Calculated properties

With DFT-PBEsol, we obtain for BaCaHf2O6 (space group P4/mmm) (remark: doubtful) a directionally averaged hole effective mass (harmonic mean) of 1.226 mₑ.
Calculations on Tl2Cu2ZrSe4 (space group C2/m) with DFT-r2SCAN (remark: doubtful: the gap is so narrow that the bands may be inverted) yield a directionally averaged hole effective mass (harmonic mean) of 0.630 mₑ.
Calculations on a sheet of Hf4ZrSe10 (+0.75% biaxial strain in its plane) with DFT-r2SCAN yield a directionally averaged hole effective mass (harmonic mean) of 0.203 mₑ, a strain-induced change in total energy of 1.272 meV/atom and a mean in-plane 2D stress (positive = tensile) of 0.648 N/m.
Calculations on Sc3Ga2Al3P8 (space group Cmm2) (-1.6% biaxial strain in the (001) plane) with TPSS (remark: doubtful) yield a directionally averaged hole effective mass (harmonic mean) of 1.368 mₑ.